Task: estimate the r2SCAN+rVV10 result for the reaction N-H* + Ti(C5Me5)(OMe)3 → N-Ti(C5Me5)(OMe)2* + MeOH (first ligand exchange) on β-phase Si3N4(0001) at coverages of 6.0 NH2 nm⁻² and 6.0 NH nm⁻² (periodic cell with a 1.50 nm² cross section).
Answer: Ti–N interatomic distance for the new bond in the product structure 1.96 Å